DFT results

crystal  symmetry  system  functional  remark  electron effective mass [m0]
α-lithium iodate  -  -  PBEsol  -  0.75
In2AlP3  Cm  -  LDA  -  0.10
Ca2MnO3  Immm  +3.6% uniaxial strain along [010]  PBEsol  -  1.30
C6H14Te5  C2  at 3 GPa  rVV10  doubtful  0.64
silver cyanide  R3m  -  TASK  -  0.62
TaFeSb  P63mc  -  SCAN+rVV10  -  1.21
KNaMnH6  P4/nmm  -  r2SCAN  -  0.60
C32H30O8S2  P-1  at 2 GPa  HSE06+D3(BJ)  doubtful: the k-points may have missed a band edge, or a crossing of bands  3.80
CuNCO  Cm  -  LDA  -  1.70
Hf2GeSiO8  I-4  +1.5% biaxial strain in the (001) plane  r2SCAN  -  1.44
C6H10N4O  P-1  at 1 GPa  EV93  -  3.02
sulfur trioxide  P-42_1c  at 2 GPa  r2SCAN+rVV10  -  0.73
sodium dimolybdate  P-1  -  PBEsol  doubtful  4.93
GaInCr2O8  P-3m1  -  PBEsol  doubtful  2.58
SbGa3S4Te2  Cm  -  r2SCAN  -  0.98
ScInTeS5  P1  on the lattice of InGaTeS5  MS1  -  0.95
GaB2P2Sb  P3m1  -  WC  -  0.32
NaIrS2  P-3m1  -  vdW-DF-cx  -  0.38
LaF3  Pmmn  -  LDA  -  5.51
YAuOS  Cmme  -1% biaxial strain in the (001) plane  PBEsol  doubtful: the gap is so narrow that the bands may be inverted  0.74
KAlSe2  I4/mcm  +1.2% biaxial strain in the (001) plane  revTPSS  -  0.23
RaO  P63/mmc  -  r2SCAN+SOC  -  0.25
Cd6S4SeTe  Cm  -  PBEsol  doubtful: the gap is so narrow that the bands may be inverted  0.08
C22H12S2  P2_1  -  rMS-RPBEl  -  2.30